Formula & Space group & Case & Theory & Electrical resistivity at 300 K [μΩ·cm] & experimental value \\
\hline
rock-salt YS & Fm-3m & +1% uniaxial strain along [110] & DFT (r2SCAN) & 26.2 & - \\
HfVWC2 & R3m & - & DFT-PBEsol & 20.3 & - \\
Hf2TiZrN4 & I-4m2 & on the lattice of Hf2TiNbN4 & DFT-PBEsol & 15.2 & - \\
NaCl-type LaTe & - & - & DFT (r2SCAN) & 30.3 & resistivity = 50 μΩ cm (NaCl type) \\